Calculated properties

(010)-oriented W₂GeSi₃ surface (Amm2, orthorhombic), slab thickness = 4.6 Å by GGA-PBEsol (remark: doubtful) → density of states within about 0.2 eV of the Fermi level 0.784 states/eV per atom
PbSnO₂ (P4mm, tetragonal), two-dimensional structure, 4-layer stack by LDA (remark: doubtful) → work function 5.55 eV
Hf₃ZrS₅Se₃ (Pm, monoclinic), two-dimensional structure, thickness 1 layer by LDA → electron affinity 5.47 eV
GeBiSbTe4 (R3m), sheet, 1 layer by r²SCAN+rVV10 (remark: doubtful) → ionization potential 5.36 eV
(010)-oriented B₂NAs surface (C2/m, monoclinic), slab thickness = 5.3 Å by r²SCAN → electron affinity 5.06 eV
tetragonal SiS2 (I-42d), (110) surface, 12.0 Å film by SevenNet-l3i5 (machine-learned potential) → surface energy 0.48 J/m²
ZnSnO₃ (C2/m, monoclinic) by r²SCAN → mean electron effective mass 0.27 electron masses
SnAl2GeO6 (R3) by LAK (remark: doubtful: it includes the strain energy of another functional's geometry) → formation energy -2.23 eV per atom